Q: What does r2SCAN+rVV10 shifted to the HSE06 gap give for NaTl2NpCl6 [C2/m]?
A: The refractive index nb at 589 nm is 1.86, the refractive index na at 589 nm is 1.87 and the index of refraction at 589 nm for light polarized perpendicular to the ab-plane is 1.91.

Q: What does r2SCAN give for the 121Sb Mössbauer spectrum of Pd8Sb2P [C2/m]?
A: The Sb isomer shift δ (vs. InSb) is 1.71 mm/s, the Mössbauer quadrupole coupling of antimony is -2.31 mm/s, the principal EFG component Vzz at the Sb site is 5.27 ×10²¹ V/m² and the antimony electric field gradient (EFG) asymmetry parameter is 0.74.

Task: estimate the r2SCAN result for the Hf-V-Co compound Hf2VCo3 [R-3m].
Answer: imaginary part of the interband dielectric function at 3 eV 22 and imaginary part of the interband dielectric function at 5 eV 9.1

Task: estimate the r2SCAN result for the Hf-Al compound HfAl2 [I41/amd].
Answer: computed electronic band gap 0.0 eV

Q: What does r2SCAN+U give for Co3NbO8 [Cc]?
A: The second-order elastic constant C44 is 58.5 GPa, the second-order elastic constant C55 is 57.7 GPa, the second-order elastic constant C66 is 85.2 GPa, the second-order elastic constant C15 is -3.3 GPa, the second-order elastic constant C25 is -0.5 GPa and the second-order elastic constant C35 is -2.7 GPa.

Q: What does r2SCAN give for orthorhombic bismuth vanadium tetraoxide?
A: The O 2p PDOS per atom integrated over occupied states is 4.8 and the O 2p-band center vs. VBM (occupied states) is -2.50 eV.

Task: estimate the r2SCAN result for the Sr-Cu-Ag compound Sr6CuAg2 [C2/m].
Answer: reflectance at 450 nm 51 %, reflectance at 550 nm 70 %, reflectance at 633 nm 74 % and reflectance at 650 nm 73 %

Task: estimate the r2SCAN+rVV10 result for the thallium silver mercury bromide TlAgHgBr4 [P21/m].
Answer: principal EFG component Vzz at the Tl site -6.85 ×10²¹ V/m², thallium electric field gradient (EFG) asymmetry parameter 0.65, principal EFG component Vzz at the Ag site -7.24 ×10²¹ V/m² and silver electric field gradient (EFG) asymmetry parameter 0.36

Q: What does r2SCAN give for the Co-Zn-Ga compound Co4ZnGa3 [P4/mmm]?
A: The log-log slope of magnetic moment versus volume is 4.09 and the inverse volume compressibility is 155 GPa.

Task: estimate the r2SCAN+rVV10 result for the titanium tin fluoride TiSnF6 [P2/c].
Answer: effective mass of electrons at an angle of 18° to the crystallographic c axis 3.8 m_0, me* at 18° from the (100) plane normal 4.6 m_0 and electron effective mass me* along the b direction 7.0 m_0

Task: estimate the r2SCAN result for the Hf-Zn-Ga compound HfZn3Ga3 [R-3m].
Answer: K0 88 GPa

Task: estimate the r2SCAN+rVV10 shifted to the HSE06 gap result for Ca3Sb2Te2S4 [R-3m].
Answer: refractive index perpendicular to the c axis at 589 nm 4.22 and c-axis refractive index at 589 nm 3.55

Task: estimate the r2SCAN+U result for the strontium manganese oxide Sr4Mn2O7 [P21/c].
Answer: second-order elastic constant C46 -4.7 GPa

Task: estimate the r2SCAN result for the potassium silver sulfide K2Ag4S3 [C2/m].
Answer: conduction-band effective mass 0.34 m_0

Task: estimate the HSE06 result for C12H28BrN [I-4].
Answer: computed electronic band gap 5.5 eV

Q: What does r2SCAN+rVV10 give for the francium lithium iodide FrLi2I3 [P-4m2]?
A: The dNN(Li–I) is 2.75 Å and the dNN(Fr–I) is 3.95 Å.

Task: estimate the r2SCAN+U result for CoMnP4O12 [C2/c].
Answer: computed smallest direct band-gap energy Eg,dir 3.47 eV

Task: estimate the r2SCAN result for the Sc-Co-Ir compound ScCoIr [Imma].
Answer: scandium 3d density of states at the Fermi energy per eV per scandium atom 0.35, cobalt 3d density of states at the Fermi energy per eV per cobalt atom 0.79 and iridium 5d density of states at the Fermi energy per eV per iridium atom 0.42

Task: estimate the r2SCAN+rVV10 shifted to the HSE06 gap result for Nd4S3Br6 [C2/c].
Answer: long-wavelength index of refraction 2.23, ε∞ 4.96, n(589 nm) 2.32, zero-frequency electronic birefringence Δn(0) 0.075, birefringence Δn at 589 nm 0.090 and Abbe no. 19

Task: estimate the r2SCAN result for the yttrium aluminum silicide Y3Al3Si2 [Cmcm].
Answer: unscreened Drude plasma energy 2.97 eV, energy of the lowest-lying plasmon 14.62 eV, absorptance averaged over the solar spectrum in the opaque limit 47 %, daylight transmission at 10 nm thickness 23 %, spectral width of the hyperbolic regime 0.00 eV and mean imaginary part of the interband dielectric function from 800 to 2500 nm 28

Q: What does r2SCAN give for YSc2MgZn4 [R-3m]?
A: The imaginary part of the interband dielectric function at 3 eV is 13 and the imaginary part of the interband dielectric function at 5 eV is 7.7.

Q: What does r2SCAN give for the Ca-Pt-Ga compound CaPt2Ga5 [Immm]?
A: The volume is 18 Å³/atom.

Q: What does r2SCAN give for the Ca-Y-Al compound CaY3Al2 [Pmma] (remark: metallic, and in good metals electrons carry most of the heat)?
A: The B/G is 1.43, the vl is 5.15 km s⁻¹, the transverse speed of sound is 3.10 km s⁻¹, the Debye velocity is 3.42 km s⁻¹, the Debye temperature (ΘD) is 340 K and the κL,min is 0.70 W/mK.

Task: estimate the r2SCAN result for the Nb-Cr-Mn compound Nb2CrMn [P4/mmm].
Answer: average QTAIM atomic volume of Nb 15.0 Å^3, average QTAIM atomic volume of Cr 13.5 Å^3 and average QTAIM atomic volume of Mn 14.6 Å^3